First-principles data

Compound, Space group, Case, Theory, Ionization potential [eV]
C4H12CaO10(001) surface, "P-1, triclinic", "O termination above H, from the bulk band edges", r2SCAN+rVV10, 7.01
Ba2MnV2O9H(10-1) surface, "P21/m, monoclinic", "2 O (out of BaO2) termination above Ba (out of BaO2) and 2 V, from the bulk band edges", r2SCAN+U, 5.22
WLa6O12(11-20) surface, "R-3, rhombohedral", "La termination above O, from the bulk band edges", hybrid DFT (HSE06), 4.51
Hf3SiO8(100) surface, "P-43m, cubic", "2 O termination above HfSi, from the bulk band edges", DFT (r2SCAN), 8.03
Cr2Al4O9(0001) surface, "P-3c1, trigonal", "Al termination above 3 O, from the bulk band edges", r2SCAN+U, 5.99
BaCoP2O7, P-1, "(010) surface, ending in CoO2 over O, from the bulk band edges", hybrid DFT (HSE06), 7.10
ZnCdSeS(10-14) surface, "R3m, rhombohedral", "Zn termination above Se, from the bulk band edges", DFT (r2SCAN), 6.10
Sr2MnSb2, Pnma, "(010) surface, ending in SrSb over Mn, from the bulk band edges", hybrid DFT (HSE06), 4.05
AlCuGeSe4(110) surface, "I-4, tetragonal", "half a layer of AlSe2 termination above Se, from the bulk band edges", DFT (r2SCAN), 6.21
PbFe2As2O10H2(001) surface, "C2/m, monoclinic", "half a layer of PbO2 termination above As, from the bulk band edges", r2SCAN+U, 6.99
KH, Fm-3m, "(100) surface, ending in KH over KH, from the bulk band edges", DFT (r2SCAN), 4.10
PbSe3(001) surface, "P21/m, monoclinic", "Se termination above Se and Se, from the bulk band edges", hybrid DFT (HSE06), 4.85
Ba2CaSi2O6, R-3m, "(01-15) surface, ending in BaO over SiO2, from the bulk band edges", hybrid DFT (HSE06), 5.53
NbLuO4(11-1) surface, "P2/c, monoclinic", "O termination above 2 O, from the bulk band edges", DFT (r2SCAN), 7.51
ZnCaO2(110) surface, "Pna21, orthorhombic", "ZnO termination above ZnO, from the bulk band edges", DFT (r2SCAN), 6.75
BiY3O7(010) surface, "P-1, triclinic", "3 O termination above Y, from the bulk band edges", DFT (r2SCAN), 6.33